Formula, System, Method, Remark, Domain wall energy [mJ/m²], Mean energy barrier for one-step propagation of a planar domain wall [mJ/m²]
180° domain boundary on (10-10) in wurtzite Zn0.917Ca0.083O, "zigzag IDB*, single disorder realization, 216 sites", r²SCAN+rVV10, not checked against measurements, 146, 229
180° domain boundary on (10-10) in wurtzite Al0.833Sc0.167N, "zigzag IDB*, single disorder realization, 216 sites", HSE06 on r²SCAN+rVV10 geometries, not checked against measurements, 197, 461